Simulation summary

1. ScPdAg (Cmcm, No. 63): LDA density of states within about 0.2 eV of the Fermi level 0.495 states/eV per atom
2. YNiSn (P-62m, No. 189): HSE06 density of states within about 0.2 eV of the Fermi level 0.287 states/eV per atom
3. Pt2In3 (P-3m1, No. 164), (10-10) surface plane, 7.9-Å-thick slab: PBEsol density of states within about 0.2 eV of the Fermi level 0.333 states/eV per atom
4. PdZn5 (Cmmm, No. 65), (0 1 0) surface plane, 17.3-Å-thick slab: AM05 density of states within about 0.2 eV of the Fermi level 0.279 states/eV per atom